| Compound | Space group | System | Theory | E_coh [eV per atom] |
|---|---|---|---|---|
| silver gold telluride (AgAuTe4) | P2/c | - | DFT-r2SCAN | 2.64 |
| tetragonal Mn2Sb | P4/nmm | geometry optimized with r2SCAN | RPA | 2.79 |